compound	case	functional	remark	Ga 2p XPS binding energy shift vs. the mean over Ga atoms in the defect-free film [eV]
amorphous Ga-Zn-O with Ga:Zn = 5:1	Ga atom (neighbours O at 1.90, 1.93, 2.00 and 2.08 Å; H at 1.63 Å; nearest metal Ga at 2.85 Å; 1.63 Å from the defect) at interstitial H (charge -1; as H on metal; nearest metals Ga at 1.6 Å, Ga at 1.6 Å, Ga at 2.9 Å, Ga at 3.0 Å and Ga at 3.3 Å)	LAK ΔSCF on r2SCAN geometries	not checked against measurements; a learned potential made the glass; usually not the lowest form at this charge; without the cell's charged background, about 0.2 eV higher per unit of positive charge	0.02